Simulation summary

crystal & space group & case & functional & remark & surface formation energy [J m-2] \\
\hline
SrZn$_{2}$Sb$_{2}$ (10$\bar{1}$2) & #164 & - & r2SCAN+rVV10 & - & 0.60 \\
ZrTe$_{4}$ (100) & #88 & - & r²SCAN & - & 0.19 \\
CaHf$_{2}$N$_{3}$ (203) & #62 & - & r²SCAN & - & 1.21 \\
Zr$_{6}$ZnO (121) & #2 & - & r²SCAN & - & 1.63 \\
ThFe4Al8 & I4/mmm & (111) surface & r²SCAN & - & 1.76 \\
NbPd$_{6}$Al (111) & #123 & - & r²SCAN & - & 1.78 \\
CuInSnS$_{4}$ (121) & #74 & - & r²SCAN & - & 0.47 \\
Be$_{32}$TeSe$_{31}$ (110) & #215 & - & r²SCAN & - & 0.55 \\
MoRu$_{2}$ (310) & #63 & - & r²SCAN & - & 2.67 \\
Nb$_{3}$Al$_{2}$ (221) & #127 & - & r²SCAN & perhaps lowered by a distortion & 2.47 \\
strontium magnesium tungstate (110) & #225 & - & r²SCAN & - & 1.30 \\
pyrite platinum diphosphide (210) & - & - & r2SCAN+rVV10 & may be polar & 2.27 \\
CaGa$_{4}$O$_{7}$ (100) & #15 & - & r²SCAN & - & 1.22 \\
Bi$_{4}$TeS$_{5}$ (40$\bar{1}$) & #8 & - & r2SCAN+rVV10 & - & 0.36 \\
Te$_{17}$Se$_{12}$ (100) & #1 & - & r2SCAN+rVV10 & perhaps lowered by a distortion & 0.21 \\
CsAuTe (011) & #51 & - & r2SCAN+rVV10 & - & 0.29 \\